{"compound": "rearranged form of fluorinated α-Al2O3(1-102), with terminal F and bridging F, after adsorbing 1.6 HF per nm²", "system": "1.22 nm² supercell", "method": "rev-vdW-DF2//r²SCAN+rVV10", "remark": "a rebuilt layer, which a real surface needn't reach", "shift of the vacuum level from the unmodified surface, relative to the potential deep in the slab [eV]": 0.65}